First-principles data

1. hexagonal RuSc₆Te₂ (P6̄2m, #189): MS-B86bl formation energy -0.73 eV per atom
2. orthorhombic Mo₃Nb₂Ta (Cmmm, #65): PET-OMat-S (machine-learned potential) formation energy -0.07 eV per atom
3. tetragonal Zn₄FeZr₅ (P4/mmm, #123): DFT-HSE06 (remark: doubtful: it includes the strain energy of another functional's geometry) formation energy -0.23 eV per atom
4. tetragonal Ag₈Rh (I4/mmm, #139): DFT-PBEsol formation energy 0.08 eV per atom
5. V11Ir (Immm): OFR2 (remark: doubtful: it includes the strain energy of another functional's geometry) formation energy -0.20 eV per atom
6. cubic RhMoZr₂ (Fm3̄m, #225): DFT-r2SCAN formation energy -0.46 eV per atom
7. tetragonal Sn₂Nb (I4/mcm, #140): DFT-PBEsol formation energy -0.17 eV per atom
8. monoclinic ZnMg₄S₃Se₂ (Cm, #8): DFT-HSE06 formation energy -1.38 eV per atom
9. orthorhombic Co₃MnB₂ (Fmm2, #42): DFT-r2SCAN formation energy -0.28 eV per atom
10. RuBiSb (P21/c): DFT-r2SCAN formation energy -0.10 eV per atom
11. ScNi2Ge3 (I4/mmm): PET-OMat-S (machine-learned potential) formation energy -0.49 eV per atom
12. Sr2Sn3O8 (C2/m): DFT-HSE06 formation energy -2.14 eV per atom
13. MoNi3 (P63/mmc): DFT-HSE06 (remark: doubtful: it includes the strain energy of another functional's geometry) formation energy 0.16 eV per atom
14. YSc2CuAl3Ge2 (Amm2): DFT-r2SCAN formation energy -0.70 eV per atom
15. rhombohedral AlFe₃Ge (R3̄m, #166): DFT-HSE06 (remark: doubtful: it includes the strain energy of another functional's geometry) formation energy 0.04 eV per atom
16. In2Al3P3As2 (Cm): SevenNet-l3i5 (machine-learned potential) formation energy -0.44 eV per atom
17. tetragonal In₅As₄Sb (I4̄, #82): MACE-MPA-0 (machine-learned potential) formation energy -0.21 eV per atom
18. tetragonal NiPdCo₅Fe₇ (P4mm, #99): MACE-MPA-0 (machine-learned potential) formation energy -0.02 eV per atom
19. tetragonal IrCo₃Fe₂Ti₆ (I4mm, #107): r2SCAN+rVV10 (remark: doubtful: it includes the strain energy of another functional's geometry) formation energy -0.48 eV per atom
20. MgAg2SiS4 (I-42m): DFT-r2SCAN formation energy -0.77 eV per atom
21. monoclinic Ga₅N₃As₂ (C2, #5): r2SCAN+D3(BJ) (remark: doubtful: it includes the strain energy of another functional's geometry) formation energy -0.36 eV per atom
22. monoclinic ReMoS₃Te (Pm, #6): DFT-r2SCAN (remark: doubtful: it includes the strain energy of another functional's geometry) formation energy -0.50 eV per atom
23. ZrW2MoSe5S3 (Pm): DFT (LDA) (remark: doubtful: it includes the strain energy of another functional's geometry) formation energy -0.84 eV per atom
24. hexagonal Ga₃Al₃Zn₂Fe (P6̄2m, #189): DFT-PBEsol formation energy -0.06 eV per atom
25. triclinic In₂AlSe₃ (P1, #1), free-standing 2D crystal, 1 ML: rev-vdW-DF2 formation energy -0.53 eV per atom
26. monoclinic Rh₂Ca₂Sb (C2/c, #15): PET-OMat-S (machine-learned potential) formation energy -0.68 eV per atom
27. BaPtAl2 (R3m): DFT-r2SCAN formation energy -0.79 eV per atom
28. SrEuMg2Bi4 (Cmcm): MACE-MPA-0 (machine-learned potential) formation energy -0.59 eV per atom
29. tetragonal Al₂NiCoIr₂Hf₂ (P4̄m2, #115): PET-OMat-S (machine-learned potential) formation energy -0.80 eV per atom
30. orthorhombic AuIrLa₃ (Cmcm, #63): DFT-HSE06 (remark: doubtful: it includes the strain energy of another functional's geometry) formation energy -0.75 eV per atom
31. monoclinic AlLaCaS₄ (P2₁/m, #11): DFT-r2SCAN formation energy -2.03 eV per atom
32. monoclinic Cd₂Mg₂TeSe₃ (C2, #5): DFT-PBEsol formation energy -0.81 eV per atom